Computed values

## HfTaIn4 (P4/mmm, tetragonal), -2% (001) biaxial strain
r²SCAN results
density of states within about 0.2 eV of the Fermi level: 0.383 states/eV per atom
energy relative to the unstrained cell: 11.05 meV/atom
mean in-plane stress, positive in tension: -4.284 GPa

## HfZn2Si (P4/mmm)
optB88-vdW results
density of states within about 0.2 eV of the Fermi level: 0.327 states/eV per atom
mean Fermi velocity: 7.344 10⁵ m/s

## ZrIr2SSe5 (Cm)
optB86b-vdW results
density of states within about 0.2 eV of the Fermi level: 0.475 states/eV per atom

## α-Sn (Fd-3m), -1.2% biaxial strain in the (001) plane
PBEsol results
density of states within about 0.2 eV of the Fermi level: 0.066 states/eV per atom
energy relative to the unstrained cell: 2.237 meV/atom
mean in-plane stress, positive in tension: -0.744 GPa

## Nb2VMn (Fm-3m, cubic)
WC results
density of states within about 0.2 eV of the Fermi level: 1.070 states/eV per atom
mean Fermi velocity: 4.284 10⁵ m/s

## 1T-TiSe2, uniaxially strained by +1.2% along [11-20]
rVV10 results
density of states within about 0.2 eV of the Fermi level: 0.337 states/eV per atom
mean Fermi velocity: 3.218 10⁵ m/s
energy relative to the unstrained cell: 0.973 meV/atom
uniaxial stress, positive in tension: 1.172 GPa

## Hf5Ta (P-62m)
PBEsol results
density of states within about 0.2 eV of the Fermi level: 1.240 states/eV per atom

## δ′-Ti2N
r²SCAN results
density of states within about 0.2 eV of the Fermi level: 0.417 states/eV per atom

## Ta4WRu3 (P4/mmm, tetragonal)
r2SCAN+rVV10 results
density of states within about 0.2 eV of the Fermi level: 0.870 states/eV per atom

## La2CoSi (R3m, rhombohedral)
r²SCAN results
density of states within about 0.2 eV of the Fermi level: 0.950 states/eV per atom
mean Fermi velocity: 2.413 10⁵ m/s

## NbSe (P63/mmc, hexagonal), at the lattice parameters of NbS
HSE06 results
density of states within about 0.2 eV of the Fermi level: 0.489 states/eV per atom
mean Fermi velocity: 6.532 10⁵ m/s

## ScZn2GaAl (Imm2, orthorhombic), at the lattice parameters of LaZn2GaAl
AM05 results
density of states within about 0.2 eV of the Fermi level: 0.308 states/eV per atom